{"compound": "NiPt3Ta(001) slab", "space_group": "#15", "system": "d_slab = 8.9 Å", "method": "r2SCAN", "DOS near EF (about ±0.2 eV) [states/eV per atom]": 0.974}
{"compound": "Pt2Se3Te", "space_group": "Pm", "system": "sheet, 3 layers", "method": "rVV10", "DOS near EF (about ±0.2 eV) [states/eV per atom]": 0.274}
{"compound": "AlInSc(11-20) slab", "space_group": "#187", "system": "d_slab = 9.3 Å", "method": "r2SCAN+D3(BJ)", "remark": "doubtful", "DOS near EF (about ±0.2 eV) [states/eV per atom]": 0.576}
{"compound": "MgS3Y2", "space_group": "#139", "method": "HSE03", "DOS near EF (about ±0.2 eV) [states/eV per atom]": 0.243}
{"compound": "WMo4Ge10", "space_group": "Fmmm", "system": "(010) surface, 8.2 Å film", "method": "HSE06", "DOS near EF (about ±0.2 eV) [states/eV per atom]": 0.362}
{"compound": "CuP2Zr(100) slab", "space_group": "#129", "system": "d_slab = 8.9 Å", "method": "HSE06", "remark": "doubtful", "DOS near EF (about ±0.2 eV) [states/eV per atom]": 0.291}
{"compound": "Pt5Al", "space_group": "C2/m", "method": "HSE06", "DOS near EF (about ±0.2 eV) [states/eV per atom]": 0.592}
{"compound": "Ta5Nb3", "space_group": "P4/mmm", "system": "(110) surface, 7.0 Å film", "method": "r2SCAN", "remark": "doubtful", "DOS near EF (about ±0.2 eV) [states/eV per atom]": 1.282}